Computed values

With r²SCAN+rVV10, we obtain for Mg4HgO5 (P21/m) a theoretical band gap Eg of 0.76 eV. Calculations on FeCo2Pd3 (P-3m1) with r2SCAN yield a theoretical band gap Eg of 0.00 eV.